Simulation summary

DFT-r2SCAN predicts that BaIr2Cu (R3m) has an interband ε2 (3 eV) of 12 and an interband ε2 (5 eV) of 6.5.
DFT-r2SCAN gives the Hf-Rh-Au-Zn compound HfRhAuZn (#119) an interband ε2 (3 eV) of 17 and an interband ε2 (5 eV) of 12.
DFT-r2SCAN gives the Ca-Ti-Ir compound CaTi2Ir3 (#123) an interband ε2 (3 eV) of 23 and an interband ε2 (5 eV) of 10.
DFT-r2SCAN predicts that the La-Pd-Cu-Sn compound La2Pd4CuSn3 (#115) has an interband ε2 (3 eV) of 7.2 and an interband ε2 (5 eV) of 6.2.